According to AM05, a neutral vacant Ir site in Sr₂Ir₂GaSi [P4mm] (24-atom cell, from the pure elements) (remark: doubtful: it includes the strain energy of another functional's geometry) has a defect formation energy of 1.76 eV.